r²SCAN gives a substitutional scandium impurity at the aluminum site in cubic intermetallic OsAl (Pm3̄m, no. 221) a net Bader charge of scandium of 1.53 e, a μ(Sc) of 0 μB, a defect relaxation volume of 6.2 Å^3, a minimum Sc-Os distance of 2.68 Å and a minimum Sc-Al distance of 2.98 Å.